Computed values

r2SCAN+rVV10 gives rutile TiO2 with 2 Al for Ti and 1 O vacancy in 16 formula units (lowest arrangement found, (110) film clamped to the lattice of SnO2, space group P1) (remark: not checked against measurements; the rutile cell can't hold a distortion that may lower it; for one orientation of the dopants) a strain energy relative to the stress-free cell of 304.6 meV per formula unit, a mean in-plane stress (positive if tensile) of 16.6 GPa, a strain imposed on the film's plane through the basal lattice constant (positive if tensile) of 3.92 % and a strain imposed on the film's plane through lattice constant c (positive if tensile) of 8.85 %.